Computed values

RuAl growth by thermal ALD on the aluminum-terminated (100) surface of RuAl with RuF₅ as the first precursor and AlH₃(N(CH₃)₃) as the second, doses: 10 Pa for 2 s then 100 Pa for 10 s, with 5 s purges | a mean-field microkinetic model on RPBE//rev-vdW-DF2 (worse than guessing on published processes) (remark: this model missed its lab check; some by-products' volatility is assumed; saturation is unsure, as dense layers rebuild the surface; no growth of RuAl, with solid AlF3 favoured; that may be false, as this functional puts deposition too far uphill) | net growth per cycle (GPC) of Al at 100 °C 0.00 atoms/nm² | net growth per cycle (GPC) of Ru at 100 °C 0.00 atoms/nm²
thermal ALD of CoAl on Al/Co-terminated CoAl(110) from CoCp(CO)2, then Al(N(CH3)2)3, then H2, doses: 10 Pa for 2 s then 100 Pa for 10 s then 100 Pa for 10 s, with 5 s purges | a mean-field microkinetic model on optB88-vdW//rev-vdW-DF2 (worse than guessing on published processes) (remark: this model missed its lab check; the model has no sink for the precursor's carbon, so any that stays limits growth; no growth of CoAl; that may be false, as this functional puts deposition too far uphill) | net growth per cycle (GPC) of Al at 300 °C 0.00 atoms/nm² | net growth per cycle (GPC) of Co at 300 °C 0.00 atoms/nm²
thermal ALD of Al₃Ti on Al-terminated Al₃Ti(110) using TiF₄ and then Al(C₂H₅)₃, doses: 10 Pa for 2 s then 100 Pa for 10 s, with 5 s purges | a mean-field microkinetic model on optB88-vdW//rev-vdW-DF2 (worse than guessing on published processes) (remark: this model missed its lab check; saturation is unsure, as dense layers rebuild the surface; no growth of Al3Ti, with solid TiC favoured; that may be false, as this functional puts deposition too far uphill; the outcome rests on a by-product's vapour pressure, which is very unsure; a gap in growth may be false, as a full layer can jam in the model) | net growth per cycle (GPC) of Al at 300 °C 0.039 atoms/nm² | net growth per cycle (GPC) of Ti at 300 °C 0.044 atoms/nm²
thermal ALD of CuAl2 on Al-terminated θ-CuAl2(001) from [Cu(iPr-amd)]2, then Al(CH3CH(CH2)CH3)3, doses: 10 Pa for 2 s then 100 Pa for 10 s, with 5 s purges, iPr-amd: N,N'-diisopropylacetamidinate | a mean-field microkinetic model on optB88-vdW//rev-vdW-DF2 (worse than guessing on published processes) (remark: this model missed its lab check; the precursor already loosens a ligand as it lands; the model has no sink for the precursor's carbon, so any that stays limits growth; saturation is unsure, as dense layers rebuild the surface; no growth of CuAl2, with solid AlN favoured; that may be false, as this functional puts deposition too far uphill; the co-reactant alone keeps depositing its own metal) | net growth per cycle (GPC) of Al at 100 °C 0.00 atoms/nm² | net growth per cycle (GPC) of Cu at 100 °C 0.00 atoms/nm²